First-principles data

optB88-vdW//rev-vdW-DF2 predicts that the fragmentation Ta(CH3O)2(NH2)(a) → Ta(CH3O)(NH2)(a) + CH3O(a) on (10-11)-oriented ε-TaN with nitrogen termination (remark: this method puts whole depositions too far uphill) has a reaction energy at infinite separation of the adsorbed species of -0.37 eV.